DFT results

* bis(hexafluoroacetylacetonato)copper adsorbed on bare Cu(111), molecular adsorption, coverage 0.67 nm⁻²: r2SCAN+rVV10 (remark: partly dissociated, with a bond stretched by over 18%) minimum Cu_ads–Cu_surf bond length 2.37 Å, shortest bond from adsorbate O to surface Cu 2.02 Å, largest change in Cu-O bond length on adsorption 2.561 Å, largest change in C-F bond length on adsorption 0.016 Å, largest change in C–C bond distance upon adsorption 0.015 Å
* Cu(iPr-amd) adsorbed on Al-terminated θ-CuAl2(001) precovered with 6.6 CH3 per nm², 1.83 nm² cell, iPr-amd: N,N'-diisopropylacetamidinate: rev-vdW-DF2 (remark: the surface itself rearranges; the layer rearranges into a higher form than its reference, and a lower one may exist) minimum Cu-Cu bond length between adsorbate and surface 2.35 Å, shortest Cu–Al bond length between adsorbate and surface 2.52 Å, shortest N–Al bond length between adsorbate and surface 1.94 Å, longest carbon-carbon bond length in the adsorbate 1.54 Å, d_Cu–N of the adsorbed species 1.93 Å, maximum C–N bond distance in the adsorbate 1.49 Å